DFT results

Q: What does GFN1-xTB (tight binding) give for ZrGeSi4N8 in C2/m (remark: doubtful: the cell and its end members may not have kept one structure)?
A: The energy of mixing from GeSi2N4 and ZrSi2N4 in the Imma structure is -309.8 meV/atom.